r2SCAN gives BiInTe (Pnma, no. 62) a density of 6.90 g/cm³, an energy above competing phases of -7 meV/atom and a cohesive energy of 2.64 eV/atom.
HSE06, on the structure from r2SCAN+rVV10, of the electrons alone, at long wavelengths predicts that Al3As2CuSe2 (P-4m2, no. 115) has a birefringence in HSE06 of 0.008 and a refractive index in HSE06 of 2.681.
PBEsol with the coupling to phonons gives NaAu4In2 (I4/mcm) a Sommerfeld coefficient γ of 7.34 mJ/(mol K²).
Boltzmann equation in the hybrid HSE06 predicts that ordered Sc2Te2.5S0.5 (C2/m, no. 12) (temperature: 300) has a mean width of the phonons, as a share of their frequency, at 300 K by the Boltzmann equation in HSE06 of 4.65 % and a share of the lattice thermal conductivity that is tunnelling between modes at 300 K by the Boltzmann equation in HSE06 of 11.01 %.
strained cells' stresses (r2SCAN) gives AlN3SiSr (Cc, no. 9) (temperature: 600, bands: hse06, carriers: holes, doping: 19) a longitudinal modulus, as AMSET was given it of 307 GPa.
HSE06 gives Cs2SnTe4Zn (I-42m, no. 121) a calculated least direct gap of 2.08 eV.
r2SCAN+rVV10 gives Bi2ClCuSe3 (P21/m, no. 11) a shear modulus of 19 GPa and a Young's modulus of 50 GPa.
r2SCAN+rVV10 gives the (0001) surface of Li2Pt2Sn (P-3m1) a work function of 2.64 eV.
phonons at Γ and the response to a field (r2SCAN) predicts that InRbTe2 (I4/mcm, no. 140) has a static permittivity, as AMSET was given it of 9.5 and a polar phonon's effective energy of 16 meV.
a learned potential, Reuss's bound at 300 K, on a structure that the potential relaxed and DFT didn't gives HfN4Y3 (C2/m, no. 12) a Reuss bulk modulus at 300 K by a learned potential of 192.7 GPa.
r2SCAN gives C3Cr2Ta2 (C2/m, no. 12) a width of the hyperbolic range of photon energy of 0.00 eV, a chroma C* of 4, a lightness L* of 77, a redness a* of 1, a yellowness b* of 4 and a least plasma energy over polarisations of 1.85 eV.
r2SCAN+DMFT at 600 K with a fixed double counting gives BCo2DyFe2 (Cmm2, no. 35) a resistivity's change with a tenth of the assumed scattering rate of 3 %, a paramagnet's power factor at 600 K by DMFT of 0.0 μW/(cm K²) and a paramagnet's electronic thermal conductivity at 600 K by DMFT of 11.1 W/(m K).